amorphous InGaZnO4, Ga atom (with a share of the trapped electrons; neighbours O at 1.89, 1.90 and 1.95 Å; nearest metal Zn at 2.42 Å; 1.75 Å from the defect) at an O vacancy (charge 0; the missing O was bonded to 1 In, 1 Ga and 1 Zn; nearest metals Zn at 1.7 Å, Ga at 1.7 Å, In at 2.5 Å, Ga at 2.6 Å and In at 2.9 Å) / r²SCAN (remark: a learned potential made the glass; includes a lasting rearrangement of the glass) / increase in s-electron count within the atomic sphere relative to the same atom without the defect: 0.13